Calculated properties

With r2SCAN+rVV10, we obtain for C16H15AgN4O3S (space group P-1) a mean electron effective mass of 2.60 electron masses.
Calculations on RbK2H3 (space group Immm) with DFT-r2SCAN yield a mean electron effective mass of 0.54 electron masses.
Calculations on CsTlUCl<sub>6</sub> (space group P-31c) with r2SCAN+U yield a mean electron effective mass of 27.00 electron masses.
With r2SCAN+rVV10, we obtain for SrGa<sub>2</sub>I<sub>4</sub> (space group C2/m) a mean electron effective mass of 0.43 electron masses.
Calculations on LaAgTe<sub>2</sub> (space group P-42<sub>1</sub>m) with r2SCAN+rVV10 yield a mean electron effective mass of 0.38 electron masses.
Calculations on CuVS<sub>2</sub> (space group P6<sub>3</sub>/mmc) with DFT-r2SCAN yield a mean electron effective mass of 0.32 electron masses.
Calculations on BaSr<sub>2</sub>PbO<sub>5</sub> (space group Immm) with DFT-r2SCAN yield a mean electron effective mass of 0.45 electron masses.
With r2SCAN+U, we obtain for Pb<sub>2</sub>MnUO<sub>6</sub> (space group C2/m) a mean electron effective mass of 12.00 electron masses.
With r2SCAN+rVV10, we obtain for BaAgAs (space group I4<sub>1</sub>md) a mean electron effective mass of 0.08 electron masses.
Calculations on Hf2ON2 (space group P1) with DFT-r2SCAN yield a mean electron effective mass of 0.71 electron masses.
With DFT-r2SCAN, we obtain for HfNiGe (space group F-43m) a mean electron effective mass of 0.64 electron masses.
Calculations on NbSe2I2 (space group C2/m) with r2SCAN+rVV10 yield a mean electron effective mass of 1.40 electron masses.